First-principles data

Formula; Space group; Case; Functional; γ_surf [J/m2]
GdScSb; P4/nmm, #129; (1 0 0) face, 8.6 Å thick; MACE-MPA-0 (machine-learned potential); 0.95